Simulation summary

1. Mo in Im-3m, Cl on one Mo site paired with F displaced from the center of a second, vacant Mo site, 108-site supercell, 2.41 Å apart, on lattice sites 2.73 Å apart, sharing no host neighbours, F beside 4 Mo: DFT (r2SCAN) shortest fluorine-molybdenum distance 2.14 Å, displacement of F from the ideal lattice site 1.16 Å